{"formula": "tetragonal ordered BaZr0.5Ti0.5O3", "sg": "No. 123", "xc": "optB88-vdW", "remark": "doubtful: it includes the strain energy of another functional's geometry", "formation energy [eV/atom]": -3.62}
{"formula": "trigonal InAl5N6", "sg": "No. 156", "case": "neutral aluminum vacancy (V_{Al}) (site 2 of 5), 48 atoms per supercell", "xc": "LDA", "remark": "doubtful: the moment doesn't fit the electron count, so bands are partly filled on this k-mesh", "computed widest DOS gap near the Fermi level EF [eV]": 0.924, "computed electronic gap between occupied and empty levels [eV]": 0.000}
{"formula": "As2Se3", "case": "neutral arsenic on the selenium site (As_{Se}) (site 1 of 2) in a sheet, 30 atoms per supercell", "xc": "RPBE", "ionisation energy [eV]": 4.76}
{"formula": "Pb4SiGe7", "sg": "P3m1", "xc": "PBEsol", "electronic DOS in a window of about ±0.4 eV centered on the Fermi energy [states/eV per atom]": 0.232}
{"formula": "orthorhombic Cs2SnPbI6", "sg": "No. 31", "xc": "r²SCAN", "remark": "doubtful: it includes the strain energy of another functional's geometry", "formation energy [eV/atom]": -1.28}
{"formula": "rhombohedral Sn3S5Se", "sg": "No. 146", "case": "2D slab, number of layers: 3", "xc": "rSCAN", "remark": "doubtful", "E_vac − E_CBM [eV]": 5.50}
{"formula": "cubic ordered Cs0.25Rb0.75H", "sg": "No. 221", "xc": "PBEsol", "atomic volume [A^3/atom]": 27.4}
{"formula": "In2PAs", "sg": "R3m", "case": "(11-20) surface, 8.5 Å film", "xc": "PBEsol", "mean nearest-neighbour distance [Å]": 2.559, "film thickness measured between the outermost atomic centers [Å]": 7.077, "separation of the closest pair of atoms [Å]": 2.515}
{"formula": "ThRu2Ge2", "sg": "I4/mmm", "case": "(100) surface, 4.2 Å film", "xc": "r²SCAN", "work function φ [eV]": 4.46}
{"formula": "orthorhombic Ti2CoNiSi2", "sg": "No. 31", "case": "neutral nickel on the titanium site (Ni_{Ti}) (site 2 of 2), 24 atoms per supercell, pure elements as reference", "xc": "PBE", "formation energy E_f [eV]": 1.69}
{"formula": "hexagonal ScCuSi (10-10) surface", "sg": "No. 189", "case": "21.9-Å-thick slab", "xc": "PBEsol", "electronic DOS in a window of about ±0.2 eV centered on the Fermi energy [states/eV per atom]": 0.268}
{"formula": "trigonal InGa4AlN6", "sg": "No. 156", "xc": "PBE", "computed widest DOS gap near the Fermi level EF [eV]": 0.782, "computed electronic gap between occupied and empty levels [eV]": 0.782}
{"formula": "tetragonal ScNbSi4", "sg": "No. 139", "case": "molybdenum dopant on a niobium site (Mo_{Nb}), 1 out of 4", "xc": "PBEsol", "electronic DOS in a window of about ±0.4 eV centered on the Fermi energy [states/eV per atom]": 0.556}
{"formula": "tetragonal WGeSi (110) surface", "sg": "No. 107", "case": "7.0-Å-thick slab", "xc": "r²SCAN", "electronic DOS in a window of about ±0.2 eV centered on the Fermi energy [states/eV per atom]": 0.589}
{"formula": "monoclinic ordered GeS0.2Te0.8", "sg": "No. 8", "xc": "revPBE", "hole effective mass (harmonic mean over directions) [m₀]": 0.255}
{"formula": "monoclinic In2GeSiO7", "sg": "No. 8", "xc": "optB88-vdW", "computed band gap [eV]": 2.41}
{"formula": "rhombohedral InAl2BSb4", "sg": "No. 160", "xc": "LDA", "electronic DOS in a window of about ±0.2 eV centered on the Fermi energy [states/eV per atom]": 0.068}
{"formula": "tetragonal LiErO2 (001) surface", "sg": "No. 141", "case": "7.8-Å-thick slab", "xc": "PBE", "computed band gap [eV]": 0.36}
{"formula": "orthorhombic Co3NiSi8", "sg": "No. 65", "case": "neutral cobalt vacancy (V_{Co}) (site 1 of 2), 24 atoms per supercell, pure elements as reference", "xc": "PBEsol", "formation energy E_f [eV]": 2.98}
{"formula": "WMoSi4", "sg": "Cmmm", "xc": "PBE", "remark": "doubtful", "electronic DOS in a window of about ±0.2 eV centered on the Fermi energy [states/eV per atom]": 0.086}
{"formula": "cubic Rh2P", "sg": "No. 225", "case": "neutral rhodium vacancy (V_{Rh}), rhodium-rich, 24 atoms/cell", "xc": "PBEsol", "formation energy E_f [eV]": 1.80}
{"formula": "HfSn2S5Se", "sg": "P3m1", "case": "P substituting for Se, 1 in 4", "xc": "PBE+D3(BJ)", "remark": "doubtful: the moment doesn't fit the electron count, so bands are partly filled on this k-mesh", "total spin magnetic moment of the cell [μ_B]": 0.778, "maximum local spin moment [μ_B]": 0.150}
{"formula": "orthorhombic ordered Ge0.5Si0.5O2", "sg": "No. 47", "xc": "PBE+D3", "K0 [GPa]": 233}
{"formula": "hexagonal Ta2NbN3", "sg": "No. 187", "case": "neutral nitrogen vacancy (V_{N}) (next to 3 Nb and 3 Ta), 24 atoms per supercell, pure elements as reference", "xc": "vdW-DF-cx", "remark": "doubtful: it includes the strain energy of another functional's geometry", "formation energy E_f [eV]": 5.52}